First-principles data

SrCoSeO6 (C2) by r²SCAN+U → average electron effective mass 9.80 m_0
C12H16BrFN2Pd (P-1) by r²SCAN+rVV10 → average electron effective mass 3.00 m_0
TaFeRuGa (F-43m) by r2SCAN → average electron effective mass 1.00 m_0
C20H13Cl2N3 (P-1, no. 2) by r²SCAN+rVV10 → average electron effective mass 5.80 m_0
KBaUS4 (I4mm) by r²SCAN+rVV10 → average electron effective mass 4.60 m_0
K3Cu2Cl9 (P-3m1, no. 164) by r2SCAN → average electron effective mass 0.76 m_0
Cs2ScI5 (I4mm) by r²SCAN+rVV10 → average electron effective mass 3.50 m_0
RbKTiO3 (P21/m) by r2SCAN → average electron effective mass 2.50 m_0
BaB4S7 (Pmn2_1, no. 31) by r2SCAN → average electron effective mass 0.68 m_0
K4SnTe2Se2 (Pnma) by r²SCAN+rVV10 → average electron effective mass 0.51 m_0
YBi2O4Br (P4/mmm, no. 123) by r2SCAN → average electron effective mass 0.27 m_0
Ra2SrCl6 (Immm, no. 71) by r²SCAN+rVV10 → average electron effective mass 0.39 m_0